Simulation summary

At the PBEsol level, Ag₂PdSn [P3m1] (same cell size and shape as Ag₂CuSn) shows an average DOS within approximately ±0.2 eV of the Fermi level of 0.310 states/eV per atom.

According to LDA+SOC, Be3Mg [P-6m2] has an average DOS within approximately ±0.2 eV of the Fermi level of 0.138 states/eV per atom.

According to PBE, a sheet of Pd2SeTe has an average DOS within approximately ±0.2 eV of the Fermi level of 0.703 states/eV per atom.

According to PBE, a sheet of TaWS4 (+1.2% biaxial strain in its plane) has an average DOS within approximately ±0.2 eV of the Fermi level of 0.384 states/eV per atom, a strain energy Es of 4.500 meV/atom and a mean normal membrane stress (tension positive) of 1.861 N/m.